Computed values

At the DFT-PBE level, SnO2 (P3121) (remark: doubtful: it includes the strain energy of another functional's geometry) shows a ΔEf of -1.32 eV/atom. Experiment gives SnO2 (rutile, P42/mnm) a formation enthalpy of -138.8 kcal/mol.

At the PET-OMAD-S (machine-learned potential) level, AsIn2Sb (P-4m2) shows a θD from the mean sound velocity of 206.1 K.

At the DFT-PBEsol level, the (10-10) wurtzite BeO surface (P6_3mc) (t_film = 9.3 Å) shows a VBM depth below vacuum of 7.11 eV.

According to r2SCAN+D4, the calcium indium gold nitride Ca4InAuN2 (Amm2) has an atomic volume of 20.7 Å3/atom.

At the PBE0@PBE level, the (1 0 0) orthorhombic Cl2Zn surface (t_film = 12.8 Å) shows a VBM depth below vacuum of 8.59 eV.

According to HSEsol, MgSnSSe (R3m) has a calculated smallest valence-to-conduction band gap at the same k-point of 0.978 eV.

At the DFT-PBEsol level, the (11-20) surface of NiAs-type TiAs (P63/mmc) (5.4 Å film) shows a N(E) within ~0.4 eV of EF of 0.806 states/eV per atom.

At the PBE+D3(BJ) level, an atomically thin sheet of Hf2S3Te3 (Pm) (layer count 2) (remark: doubtful) shows an E_vac − EF of 4.68 eV.

At the AM05 level, a (0 1 0) slab of barium lanthanum niobium oxide Ba2LaNbO6 (C2/m) (t_film = 6.1 Å) shows a conduction band minimum below the vacuum level of 1.50 eV.

At the DFT-PBEsol level, the (100) surface of TiNbO4 (I-4m2) (5.9 Å film) shows a N(E) within ~0.2 eV of EF of 0.346 states/eV per atom, a degree of spin polarisation around EF of 13.56 % and a maximum spin magnetic moment on a single atom of 0.065 μ_B.

At the PBE+D3(BJ) level, SSeSn (P3m1) shows a lattice parameter along the a axis of 3.749 angstrom and a unit-cell parameter c of 11.83 angstrom.

At the DFT-PBE level, the (0 1 0) monoclinic Li2O3Zr surface (C2/c) (t_film = 4.5 Å) shows an avg. NN distance rNN of 2.038 angstrom, a geometric slab thickness excluding atomic radii of 3.247 angstrom and a min. internuclear distance of 1.967 angstrom.

According to DFT-PBEsol, the (100) surface of CuBiS2 (Pnma) (12.3 Å film) has a conduction band minimum below the vacuum level of 4.20 eV.

At the MACE-MPA-0 (machine-learned potential) level, Zn substituting for Au (next to 5 In and 3 Sb) in Au2In3Sb (R3m) (1 in 8) shows a substitution energy of 0.61 eV.

At the WC level, intermetallic AgCu2Sn (P2_1/m) shows a N(E) within ~0.2 eV of EF of 0.284 states/eV per atom.

According to DFT-PBEsol, RuNiSi2 (P21) has a compression modulus of 232 GPa.